Calculated properties

r²SCAN+rVV10 gives a neutral interstitial O atom in Hf5ZrN6 (P2/m, monoclinic) (24-atom cell, from the pure elements) (remark: doubtful: it includes the strain energy of another functional's geometry) a formation energy of -0.44 eV.